parallel-oriented MoSe$_{2}$ bilayer during a lateral shift of its top layer from AbA BcB to AbA CaC stacking, 4 GPa out-of-plane compression, bottom-to-top site notation, anions capitalized | optB86b-vdW (remark: the same calculation in r2SCAN+rVV10 missed its lab check; sensitive to the choice of valence shells) | shear domain wall width (Frenkel-Kontorova model) 2.37 nm
antiparallel bilayer SnS$_{2}$ sliding from AbC AcB to AbC BaC stacking, 4 GPa out-of-plane compression, bottom-to-top site notation, anions capitalized | r²SCAN+rVV10 (remark: this method missed its lab check) | shear domain wall width (Frenkel-Kontorova model) 2.19 nm
two-layer H-MoTe$_{2}$ slab in parallel orientation shearing from AbA-BcB to AbA-CaC stacking order, anion sites in capitals, lowest plane first, at a biaxial strain of -2% | r²SCAN+rVV10 (remark: this method missed its lab check) | shear domain wall width (Frenkel-Kontorova model) 4.05 nm
antiparallel bilayer SnSe$_{2}$ sliding from AbC AcB to AbC BaC stacking, 8 GPa out-of-plane compression, bottom-to-top site notation, anions capitalized | DFT (LDA) (remark: the same calculation in r2SCAN+rVV10 missed its lab check) | shear domain wall width (Frenkel-Kontorova model) 1.53 nm